At the HSE06 on r2SCAN geometries level, bulk SiGe (F-43m) in which 3.12% of the silicon sites are occupied by sulfur (impurity density 7.3×10²⁰ cm⁻³) (ordered alloy, neutral dopants in a periodic supercell, undoped r2SCAN lattice parameters, -43m site symmetry, without SOC) (remark: not checked against measurements; another form is close in energy, and other methods may prefer it; its carriers are neither clearly free nor bound; the conduction band edge is ill-defined) shows a doping-induced shift of the lowest level of the split conduction band edge of -0.368 eV, a CB-edge spectral weight in the lowest split level of 31 %, an energy shift on doping of the second-lowest component of the split conduction band minimum of 0.002 eV, a spectral weight of the second-lowest sublevel of the split CBM of 35 %, an energy shift upon doping of the third-lowest level of the split conduction band minimum of 0.190 eV and a share of spectral weight in the third-lowest sublevel of the split CBM of 32 %.
According to LAK on r2SCAN geometries, Cl-doped cubic SrTiO3 (Pm-3m) with 4.17% of the O sites substituted (2.1×10²¹ cm⁻³) (periodically repeated neutral dopants, lattice constants fixed at the undoped r2SCAN values, no SOC) (remark: not checked against measurements; forms that distort the whole host were lower) has a doping-induced shift of the lowest level of the split conduction band edge of 0.012 eV, a CB-edge spectral weight in the lowest split level of 56 %, an energy shift on doping of the second-lowest component of the split conduction band minimum of 0.153 eV, a spectral weight of the second-lowest sublevel of the split CBM of 33 %, an energy shift upon doping of the third-lowest level of the split conduction band minimum of 0.230 eV and a share of spectral weight in the third-lowest sublevel of the split CBM of 7 %.
According to LAK on r2SCAN geometries, InGaZnO4 (R3m) with Sb on 4% of the In sites (4.9×10²⁰ cm⁻³) (crystal with Ga and Zn in separate layers, periodic array of neutral dopants, at the undoped r2SCAN lattice, no spin-orbit coupling) (remark: not checked against measurements; the conduction band edge is ill-defined) has a doping-induced shift of the lowest level of the split conduction band edge of -0.543 eV, a CB-edge spectral weight in the lowest split level of 45 %, an energy shift on doping of the second-lowest component of the split conduction band minimum of 0.374 eV and a spectral weight of the second-lowest sublevel of the split CBM of 54 %.
At the TASK on r2SCAN geometries level, InGaZnO4 (R3m) with Re on 11.1% of the Ga sites (1.4×10²¹ cm⁻³) (crystal with Ga and Zn in separate layers, periodic array of neutral dopants, at the undoped r2SCAN lattice, site symmetry m, no spin-orbit coupling) (remark: not checked against measurements; another form is close in energy, and other methods may prefer it) shows a doping-induced conduction band edge shift ΔEc for the lowest split level (majority spin) of -1.444 eV, a spectral weight of the lowest majority-spin level of the split conduction band minimum of 12 %, a shift ΔE of the second-lowest CBM-derived majority-spin level upon doping of 0.164 eV and a SW of the second-lowest conduction-band-edge sublevel, majority spin of 86 %.
According to r²SCAN, Tl-doped 4H-SiC (P6₃mc, 3.0×10²¹ cm⁻³, 6.25% of Si sites substituted) (r2SCAN cell dimensions of the dopant-free crystal, periodic neutral dopants, h site 4-fold coordinated by C, local point group 3m, spin-orbit effects excluded) (remark: not checked against measurements; another form is close in energy, and other methods may prefer it; its carriers are neither clearly free nor bound; the conduction band edge is ill-defined) has a spin-down (minority) shift on doping of the lowest branch of the split conduction band edge of -0.087 eV, a minority-spin CB edge spectral weight in the lowest split component of 21 %, a ΔE_CBM (doped − undoped, 2nd-lowest sublevel, minority spin) of 0.145 eV, a minority-spin spectral weight of the second-lowest level of the split conduction band edge of 24 %, a shift on doping of the third-lowest level of the split conduction band edge (minority spin) of 0.594 eV and a spectral weight of level 3 (third-lowest in energy) of the split conduction band edge, minority spin of 32 %.
According to TASK on r2SCAN geometries, the F-43m phase of GaSb with Ge-for-Ga substitution at 6.25% of the Ga positions (doping level 1.1×10²¹ cm⁻³) (periodic dopant array, charge state q = 0, cell fixed to the undoped r2SCAN+rVV10 lattice, no SOC) (remark: not checked against measurements) has a doping-induced shift of the lowest level of the split conduction band edge of -0.313 eV, a CB-edge spectral weight in the lowest split level of 79 %, an energy shift on doping of the second-lowest component of the split conduction band minimum of 0.384 eV and a spectral weight of the second-lowest sublevel of the split CBM of 17 %.
At the TASK on r2SCAN geometries level, AlN (P63mc) with Te on 2.78% of the N sites (1.3×10²¹ cm⁻³) (periodic array of neutral dopants, at the undoped r2SCAN lattice, site symmetry m, no spin-orbit coupling) (remark: not checked against measurements) shows a doping-induced conduction band edge shift ΔEc for the lowest split level (majority spin) of -1.939 eV, a spectral weight of the lowest majority-spin level of the split conduction band minimum of 11 %, a shift ΔE of the second-lowest CBM-derived majority-spin level upon doping of -0.047 eV, a SW of the second-lowest conduction-band-edge sublevel, majority spin of 66 %, an energy shift with doping of the third-lowest level split from the conduction band edge (majority spin) of 0.799 eV and a majority-spin spectral weight of the third-lowest level of the split bottom of the conduction band of 8 %.